Computed values

r2SCAN+rVV10 predicts that Sr4BaTe5 (I4/mmm) has a hole conductivity effective mass (directional harmonic mean) of 0.382 m0.
HSE06 gives PdBaP (No. 194) a min. optical phonon freq. at Γ (imag. as negative) of 64.56 cm-1.
r2SCAN predicts that ordered AlP0.5Sb0.5 (No. 26) (-1.2% [001] uniaxial strain) (remark: doubtful) has a static dielectric constant ε0 of 10.9.
LDA predicts that Mg2CaSeS2 (No. 71) (remark: doubtful: it includes the strain energy of another functional's geometry) has an energy relative to the composition-weighted average of CaMg2S3 and CaMg2Se3 in their Immm forms of 10.73 meV per atom.
r2SCAN gives YTaGe (P4/nmm) a V/N of 21.1 Å³ per atom.
PBEsol predicts that IrMn5 (No. 12) (remark: not the ground state) has a volumetric mass density of 11.60 g/cm3, an average nearest-neighbor distance ⟨dNN⟩ of 2.434 angstrom, a unit-cell edge length a of 8.275 angstrom, a b-axis lattice constant of 2.535 angstrom, a length of lattice vector c of 7.017 angstrom and a lattice angle β of the conventional cell of 114.8 deg.
r2SCAN predicts that Be2Cd3SSe4 (Imm2) has a V/N of 22.9 Å³ per atom.
HSE06 predicts that NiZnYGe2 (No. 119) (remark: without LO-TO splitting) has a highest-frequency Γ mode without LO–TO splitting of 271 cm-1.
PBEsol+D3(BJ) gives ordered Mg0.5Hg0.5O (No. 166) an average electron effective mass of 0.40 m0.
r2SCAN predicts that PbIn2Cl6 (No. 146) (in the unit cell of In2PbBr6) has a min. optical phonon freq. at Γ (imag. as negative) of 34.46 cm-1, a one-third of the trace of the high-frequency dielectric tensor of 3.209, a static refractive index n(0) averaged over directions of 1.791 and an optical anisotropy Δn (ne − no) of 0.013.
MS0 gives 1T-GeS2 (P-3m1) (remark: doubtful: it includes the strain energy of another functional's geometry) an energy relative to the I-42d phase of 160.3 meV per atom.
r2SCAN predicts that MoN2 (No. 194) (-2.4% [11-20] uniaxial strain) (remark: without LO-TO splitting) has a highest-frequency Γ mode without LO–TO splitting of 1135 cm-1.
r2SCAN0 predicts that Al2GaNP2 (No. 44) (pressure: 6 GPa) has a theoretical Eg of 2.19 eV.
HSE12 gives AlRuBa2O6 (No. 225) (shear strain of +4.5% between the [110] and [001] directions) (remark: not the ground state) a theoretical Eg of 2.46 eV.
PET-OMat-S (machine-learned potential) gives ordered Ta0.5Nb0.5PtPd4 (No. 12) (remark: without LO-TO splitting) a highest-frequency Γ mode without LO–TO splitting of 205 cm-1.
SevenNet-0+D3(BJ) (machine-learned potential) predicts that Li2ZrO3 (Cmmm) has an enthalpy of formation of -2.79 eV atom⁻¹. When Li2ZrO3 (C2/c) is measured, the formation enthalpy is -1762.3 kJ/mol (298 K).
HSE06 predicts that Hf2O (No. 164) (in the unit cell of Ti2O) has an electronic density of states near the Fermi level (within about 0.2 eV) of 0.147 states/eV per atom.
r2SCAN predicts that In2S2Te (No. 71) (in the unit cell of Lu2S2Te) has an average nearest-neighbor distance ⟨dNN⟩ of 2.714 angstrom and a mean distance between the indium site and the 6 closest atoms of 2.771 angstrom.
r2SCAN+rVV10 predicts that BiScAs2Se4Te2 (No. 8) (remark: doubtful: it includes the strain energy of another functional's geometry) has an enthalpy of formation of -0.55 eV atom⁻¹.
PBEsol gives Cu2ScMg (No. 194) an elastic stiffness constant C33 of 161.4 GPa, an elastic stiffness constant C44 of 33.41 GPa, a ν_VRH of 0.323, a longitudinal acoustic velocity (polycrystalline average) of 5.167 km/s, a speed of sound (shear waves, polycrystal) of 2.641 km/s and a Debye temperature derived from elastic moduli of 347.5 K.
r2SCAN+D3(BJ) predicts that ordered Zr1.5Ti0.5PTe2 (No. 6) has an electronic density of states near the Fermi level (within about 0.2 eV) of 0.384 states/eV per atom.
HSEsol predicts that WVP2 (No. 164) has an electronic density of states near the Fermi level (within about 0.2 eV) of 0.338 states/eV per atom and an avg. Fermi velocity vF of 5.309 10⁵ m/s.
PBEsol gives TaSiP (No. 129) a V/N of 14.8 Å³ per atom.
PBEsol gives Co5Ta3 (No. 65) a bulk elastic modulus of 253 GPa.